With PBEsol+SOC, we obtain for B4 Ir3 Pu2 Rh3 [P6/mmm] a density of states within about 0.4 eV of the Fermi level of 0.854 states/eV per atom, a largest spin moment on one atom of 4.794 μB and a largest orbital moment on one atom, in size of 3.032 μB.
Calculations on S(N) (site 7 of 7) in N7 V3 Zr4 [R3m] (14.3% S) with r2SCAN+rVV10 (remark: doubtful: the cells may be in different spin or electronic states, so their differences needn't come from the stated change) yield a density of states within about 0.4 eV of the Fermi level of 0.541 states/eV per atom and a net spin moment of the cell of 5.465 μB.
With hybrid DFT (HSE06), we obtain for Au3 Ni1 Pd2 Sn6 [C2/m] a density of states within about 0.4 eV of the Fermi level of 0.303 states/eV per atom.
Calculations on Au1 Sr2 Zn3 [Fmmm] with r2SCAN+SOC yield a density of states within about 0.4 eV of the Fermi level of 0.580 states/eV per atom.
Calculations on Si(Al) (5-fold site) in Al4 Ba1 [I4/mmm] (under -1.5% of biaxial strain in the (001) plane, 1 in 20) with DFT-PBEsol yield a density of states within about 0.4 eV of the Fermi level of 0.351 states/eV per atom.
With DFT (LDA), we obtain for neutral Cu(In) (10-fold site) in Cu1 In2 [I41/acd] (24-atom cell) a density of states within about 0.4 eV of the Fermi level of 0.323 states/eV per atom.
With DFT (r2SCAN), we obtain for Al(Co) in hexagonal tricobalt nitride (1 in 18) a density of states within about 0.4 eV of the Fermi level of 0.844 states/eV per atom, a spin polarisation near the Fermi level of -53.89 %, a net spin moment of the cell of 19.7 μB and a largest spin moment on one atom of 1.463 μB.
Calculations on neutral V(Fe) (site 3 of 4) in Co1 Fe7 [R-3m] (32-atom cell) with DFT (r2SCAN) yield a density of states within about 0.4 eV of the Fermi level of 0.613 states/eV per atom, a spin polarisation near the Fermi level of -56.86 %, a net spin moment of the cell of 79.38 μB and a largest spin moment on one atom of 2.996 μB.
Calculations on Ga(Ge) (site 1 of 2) in Ge2 La1 Ru2 Sr1 [P4mm] (1 in 8) with hybrid DFT (HSE06) yield a density of states within about 0.4 eV of the Fermi level of 0.492 states/eV per atom.
Calculations on Zn(Ni) (site 1 of 2) in Co2 Hf3 Ni4 Si6 [C2/m] (1 in 12) with DFT (r2SCAN) yield a density of states within about 0.4 eV of the Fermi level of 0.404 states/eV per atom, a spin polarisation near the Fermi level of -11.77 %, a net spin moment of the cell of 8.552 μB and a largest spin moment on one atom of 1.011 μB.
With DFT-PBEsol, we obtain for Ag1 Bi1 In1 [F-43m] a density of states within about 0.4 eV of the Fermi level of 0.527 states/eV per atom.
With DFT-PBEsol, we obtain for O(N) (site 1 of 2) in Mn4 N3 Zn1 [P63/mmc] (16.7% O) a density of states within about 0.4 eV of the Fermi level of 0.580 states/eV per atom, a spin polarisation near the Fermi level of -22.14 %, a net spin moment of the cell of 17.89 μB and a largest spin moment on one atom of 2.576 μB.